First-principles data

Task: estimate the HSE06 result for a nitrogen vacancy defect in ordered Na$_{0.5}$Li$_{0.5}$BNH$_{5}$ in P$\bar{1}$, No. 2 (site multiplicity 2, Wyckoff letter i, coordinates 0.11, 0.76, 0.14).
Answer: transition level above valence band (+1/-1) 3.55 eV and transition level below conduction band (+1/-1) 2.02 eV

Task: estimate the r2SCAN+rVV10 with HSE06 band edges result for gallium-site tin in Sr$_{2}$GaSiP in P2$_{1}$/m, No. 11 (defect formation energy minimized over growth conditions) (remark: further charges may be stable).
Answer: formation energy with Fermi level at valence band top (charge +1) 0.58 eV and formation energy with Fermi level at valence band top (charge 0) 0.86 eV

Task: estimate the r2SCAN with HSE06 band edges result for Fe vacancy in FeSe2 in Pa-3 (in the growth that favours it most) (remark: further charges may be stable).
Answer: formation energy with Fermi level in mid gap -0.28 eV

Task: estimate the DD-RSH-CAM result for a nitrogen interstitial in Si$_{2}$(CN$_{2}$)N$_{2}$ in Aea2, No. 41.
Answer: zero phonon line (electron capture at charge 0) 4.11 eV, relaxation energy (electron capture at charge 0) 1.34 eV, mean phonon energy (electron capture at charge 0) 133 meV, classical barrier to nonradiative capture (electron capture at charge 0) 1.43 eV, emission peak if radiative (electron capture at charge 0) 2.77 eV and emission width at 300 K (electron capture at charge 0) 1.00 eV

Q: What does r²SCAN give for a neutral copper vacancy defect in Sr$_{8}$Cu$_{3}$In$_{4}$N$_{5}$ in Immm, No. 71 (Wyckoff 2a, (x, y, z) = (0, 0, 0), Cu-rich chemical potentials)?
A: The formation energy is 0.65 eV.

Q: What does HSE06 give for Cr on Al's site in wurtzite AlN in P63mc?
A: The emission width at 300 K (electron capture at charge +1) is 0.71 eV.

Task: estimate the r2SCAN+rVV10 with HSE06 band edges result for a selenium vacancy defect in Mg$_{2}$In$_{2}$Se$_{5}$ in P$\bar{3}$m1, No. 164 (at (0, 0, 0) on Wyckoff site 1a, growth optimized to form this defect) (remark: further charges may be stable).
Answer: formation energy with Fermi level in mid gap 0.37 eV

Task: estimate the r²SCAN result for the (21-31) surface of Al7S10 in R32 (ending in AlS2 over S and, on the other side, ending in S over AlS).
Answer: mean surface energy 0.52 J/m² and mean tensile surface stress averaged over directions 0.1 N/m

Task: estimate the DD-RSH-CAM result for zirconium-site silver in baddeleyite (ZrO$_{2}$).
Answer: emission width at 300 K (hole capture at charge -3) 0.69 eV

Q: What does r²SCAN give for a (10$\bar{1}$0) slab of Cs$_{2}$S$_{2}$O$_{6}$ in P6$_{3}$mc, No. 186 (top layer Cs (out of CsS$_{2}$), then O, 2 O, 2 S (out of CsS$_{2}$) and 2 O, from the bulk band edges)?
A: The ionization potential is 5.82 eV.

Q: What does r2SCAN with HSE06 band edges give for O on F's site in LiSbF6 in R-3 (in the growth that favours it most)?
A: The formation energy with Fermi level at valence band top (charge +1) is 0.01 eV, the formation energy with Fermi level at valence band top (charge 0) is 1.99 eV and the formation energy with Fermi level at valence band top (charge -1) is 7.09 eV.

Task: estimate the r²SCAN result for a (010) slab of Ti$_{4}$ZnN$_{2}$ in Cmcm, No. 63 (top layer a half layer of Ti, then Ti).
Answer: work function 3.04 eV